DFT results

A surface Hf atom (bonded to 6 O, and to O of the adsorbate; 1.6 Å below the adsorbate-free surface's top heavy atom) beside intact adsorbed SiMe3(OEt) on hydroxylated monoclinic HfO<sub>2</sub>(-111) surface (2.3 terminal OH/nm², 2.3 bridging OH/nm²) (adsorbed at an areal density of 0.76/nm²) was studied in PBEsol ΔSCF on r2SCAN+rVV10 geometries (remark: its lab check passed, but had no case like this; less sure for a transition metal in a compound), where its core-level Hf 4f7/2 binding-energy shift (relative to the substrate's own line) equals 0.30 eV.